Calculated properties

Compound, System, Method, Remark, Atoms-in-molecules (AIM) charge on Hf in the ground state [e], "Q_Bader of Hf (final state, incl. core-hole charge) [e]", Initial-state Hf 4f7/2 CLS range over like atoms (max − min) [eV]
fluorinated (-111) face of monoclinic-phase HfO2 carrying 18.3 fluorine atoms per square nanometer, "surface Hf atom (bonded to 4 F and 4 O; 2.3 Å below the adsorbate-free surface's top heavy atom; one of 4 alike) beside intact adsorbed NMe3, surface concentration Γ = 0.76 nm⁻²", r2SCAN on r2SCAN+rVV10 geometries, "the surface is metastable, as it has a lower form; a bond of the surface opens", 2.73, 2.92, 0.24